Within r2SCAN meta-GGA, SiGeS2Se2 in P21/m (remark: doubtful) is found to have a DOS within ~0.4 eV of E_F of 0.139 states/eV per atom.
The (11-20) surface of wurtzite CdS in P63mc (10.3 Å film) was studied in DFT (PBEsol), where its electron affinity (EA) equals 4.33 eV. Experimentally, CdS (P63mc) has an electron affinity of 4.5 eV.
Within PW91, the (101̄0) wurtzite indium antimonide surface (4.0 Å thin film) (remark: doubtful: it includes the strain energy of another functional's geometry) is found to have a specific surface energy of 0.31 J/m^2.
ReV₂Al in Fm3̄m was studied in PET-OMAD-S (machine-learned potential), where its G_VRH equals 48.60 GPa, its isotropic Young's modulus in the Voigt–Reuss–Hill (VRH) scheme equals 135.3 GPa, its elastic stiffness c11 equals 233.7 GPa, its elastic stiffness c12 equals 197.8 GPa, its elastic stiffness c44 equals 92.25 GPa and its max. Γ phonon freq. (computed cell) equals 366.2 cm^-1.
Within DFT (PBEsol), an Au-on-Zn substitution (Au_Zn) in sodium zinc antimonide in P4/nmm (1 in every 8 substituted) is found to have a substitution energy of -0.09 eV.
Within PBE+D3(BJ), a neutral Se vacancy defect (v_Se) in NbWS₂Se₂ in P6̄m2 (24 atoms per supercell) is found to have a DOS within ~0.4 eV of E_F of 0.316 states/eV per atom.
A (0001) film of indium oxide (approximately 10 Å thick, with Y on the outermost In sites) was studied in DFT (PBE), where its electron affinity (EA) equals 1.87 eV.
Within rev-vdW-DF2, a sheet of lead selenide in Cmcm (1 layer thick) is found to have a cleaving energy of 0.43 J/m^2.